## PtMn<sub>3</sub>Fe<sub>2</sub> (P-3m1, #164), -3.6% biaxial strain in the (0001) plane, other dimensions held
revTPSS results
calculated bandgap energy: 0.00 eV